intermetallic MoNi3 [P63/mmc, no. 194], Re_Mo, 1/6 substitution by optPBE-vdW => mean density of states in a window of roughly ±0.4 eV centred on E_F 1.130 states/eV per atom
ordered Al1.5In0.5O3 [C2/m, no. 12] by HSE06 hybrid DFT => E_form -2.6 eV per atom
YNb2B6 (yttrium niobium boride) [P6/mmm, no. 191], (10-10)-oriented surface, 4.7 Å slab by HISS => computed energy gap 0.0 eV
intermetallic La3Mn4Sn4 [Immm, no. 71] by PET-OMat-S (machine-learned potential) (remark: not the ground state) => B_0 57 GPa
Fe3B2 (iron boride) [P4/mbm, no. 127], (1 0 1)-oriented surface, 6.3 Å slab by DFT (PBEsol) => average nearest-neighbour interatomic distance 1.968 Å, film thickness (nucleus to nucleus) 5.529 Å, shortest interatomic distance 1.776 Å
ordered GaP0.125As0.875 [Fmm2, no. 42], Se_As (site 1 of 3), 1/21 substitution by HSE06 hybrid DFT => computed largest eigenvalue gap in the neighborhood of the Fermi level 1.357 eV, computed E_gap (HOMO-LUMO) 0.000 eV
intermetallic LaZn5Ga7 [C2, no. 5], neutral V_Zn (next to 6 Ga and 4 Zn), vs. pure elements, 26 atoms/cell by HSE06 hybrid DFT (remark: doubtful: it includes the strain energy of another functional's geometry) => defect formation energy -0.2 eV
intermetallic Y3Zn2Ga [P-3m1, no. 164] by SOGGA (remark: doubtful: it includes the strain energy of another functional's geometry) => E_form -0.4 eV per atom
intermetallic La2Ni2Ga [Cmmm, no. 65], neutral V_La, vs. pure elements, 30 atoms/cell by r²SCAN+rVV10 => defect formation energy 3.3 eV
Zr3S2Se4 [C2/m] by HSE06+D3(BJ) (remark: doubtful) => electron effective mass m* 0.52 m_0
wurtzite CdTe [P63mc, no. 186], Na_Cd, 1/18 substitution by r2SCAN meta-GGA => unit-cell parameter a 4.637 Å, unit-cell edge length c 7.623 Å, doped-site bond distance d_avg, averaged over the 4 nearest neighbours 2.965 Å, change in average atomic volume 0.584 %
CoNi2Sb (cobalt nickel antimonide) [P4/mmm, no. 123], neutral V_Sb, vs. pure elements, 32 atoms/cell by r²SCAN+rVV10 => defect formation energy 1.5 eV
Fe4Co3, (001) film, about 10 Å thick ({100} on the underlying cubic axes), with Cr for the outermost Fe by DFT (PBEsol) => workfunction 4.1 eV
La3Y5S8 (lanthanum yttrium sulfide) [R-3m, no. 166] by r²SCAN+rVV10 => mean density of states in a window of roughly ±0.4 eV centred on E_F 0.476 states/eV per atom
Sr2Ag4SbAs3 [C222] by r²SCAN+SOC => mean density of states in a window of roughly ±0.4 eV centred on E_F 0.236 states/eV per atom
intermetallic CaLa2Pt2(1 0 0) surface [P4/mbm, no. 127], 11.9 Å slab by MS-B86bl (remark: doubtful: it includes the strain energy of another functional's geometry) => surface formation energy 0.9 J/m2
intermetallic Mg2Y(0 0 1) surface [I41/amd, no. 141], 20.6 Å slab by DFT (PBEsol) => mean density of states in a window of roughly ±0.2 eV centred on E_F 1.131 states/eV per atom
L12 AlFe3 by r2SCAN meta-GGA => unit-cell parameter a 3.640 Å
Sc4C2SbTe [P-6m2, no. 187] by r2SCAN meta-GGA => atomic volume 18 Å³/atom
RhSb2 (rhodium antimonide) [P21/c, no. 14], (0 0 1)-oriented surface, 12.0 Å slab by DFT-LDA (remark: doubtful: it includes the strain energy of another functional's geometry) => surface formation energy 1.1 J/m2
intermetallic TiNi2ZnAl4 [I4/mmm, no. 139], Sc_Ti, 1/4 substitution by HSE06 hybrid DFT (remark: doubtful: it includes the strain energy of another functional's geometry) => substitutional energy 0.2 eV
NpSeO5, Sc_Np in a sheet, 1/4 substitution by LDA+U => electron affinity 6.0 eV
HgCs2ClBr3(1 0 0) surface [Immm, no. 71], 13.6 Å slab by DFT-LDA => computed direct gap E_g,dir 1.575 eV
Ti5Si [R32], (10-10) surface, 7.2 Å film by DFT-LDA => workfunction 3.4 eV